formula  space group  system  functional  result  measured
WC-type niobium(III) nitride  -  -  PET-MAD-S 1.6 (machine-learned potential)  E_form -1.37 eV per atom  NbN (phase not stated): formation enthalpy -237.42 kJ/mol (298 K)
Li2Mg4CoAu  R-3m  +2.4% uniaxial strain along [0001], other dimensions held  DFT-PBEsol  electronic DOS in a window of about ±0.2 eV centered on the Fermi energy 0.536 states/eV per atom; strain energy E_s 3.353 meV atom⁻¹; uniaxial normal stress (compression negative) 2.683 GPa  -
monoclinic NiAl2Co  Cm, #8  -  SevenNet-l3i5 (machine-learned potential)  E_form -0.60 eV per atom  -
Hf3ZrO8  Cmmm  at 7.5 GPa  MACE-MPA-0 (machine-learned potential)  volume per atom 10.7 Å3/atom  -